DFT (PBEsol) predicts that the (110) surface of β-MoGe2 in I4/mmm (7.1 Å film) has a density of electronic states g(E) within roughly 0.2 eV on either side of the Fermi level of 0.772 states/eV per atom. optB86b-vdW predicts that In substituting for Sn in ZrSnS2Se2 in P3m1 (1 in 4) has a calculated maximum bandgap in the neighbourhood of the Fermi energy of 0.319 eV and a calculated electronic gap between occupied and empty levels of 0.000 eV. WC predicts that the (001) surface of Ti2Ag in I4/mmm (12.1 Å film) has a density of electronic states g(E) within roughly 0.2 eV on either side of the Fermi level of 1.628 states/eV per atom. DFT (PBE) predicts that a neutral lattice vacancy (VHf) in hcp Hf in No. 194 (36-atom cell) has a density of electronic states g(E) within roughly 0.4 eV on either side of the Fermi level of 0.934 states/eV per atom. DFT-LDA predicts that a neutral vacant S site (VS) (site 3 of 3) in ordered WS₁.₅Te₀.₅ in No. 156 (24-atom cell, from the pure elements) (remark: doubtful: it includes the strain energy of another functional's geometry) has a ΔEf of 3.90 eV. PBE+D3(BJ) gives 2H-SnS₂ in No. 164 a unit-cell parameter a of 3.668 Å, a lattice constant c of 5.785 Å, a density of 4.503 g cm⁻³, an average nearest-neighbor distance of 2.583 Å and an avg. interlayer spacing of 5.785 Å. In experiments on SnS2 (P-3m1), a = 3.64 Å (hP3) and the density is 4.51 g/cm³ (hexagonal). hybrid DFT (HSE06) predicts that the (10-10) wurtzite HgTe surface in No. 186 (15.9 Å film) has a valence band maximum below the vacuum level of 5.28 eV. Experiment gives HgTe (F-43m) an ionisation energy of 5.5 eV (photoelectric threshold). HSE06@PBE predicts that a free-standing 2D crystal of P-AuBr (2 layers) has a conduction band minimum below the vacuum level of 3.25 eV. DFT (r2SCAN) gives a neutral Au antisite on the Mg site (AuMg) in Au₃Mg₂ in No. 164 (30-atom cell) an average outward movement of the atoms coordinating the defect site of -0.009 Å and a largest displacement magnitude among host-lattice atoms of 0.493 Å. DFT (PBEsol) predicts that a thin (111)-oriented layer of Au (about 7 Å thick, with Fe for the outermost Au) has a density of electronic states g(E) within roughly 0.2 eV on either side of the Fermi level of 1.518 states/eV per atom, a spin polarization near EF of -78.05 % and a largest local spin magnetic moment μ_spin of 3.034 μB. revPBE predicts that the (1 0 0) NaLiAsPN₄ surface in No. 82 (4.9 Å film) has a valence band maximum below the vacuum level of 4.13 eV. DFT (PBE) predicts that the (1 0 0) Al₃As₂Bi surface in No. 119 (4.2 Å film) has a calculated energy band gap of 1.03 eV.